gaseous tin tetrabromide (SnBr4), Sn atom (bonded to 4 Br), isolated molecule | r²SCAN+rVV10 | bond length Sn-Br: 2.45 Å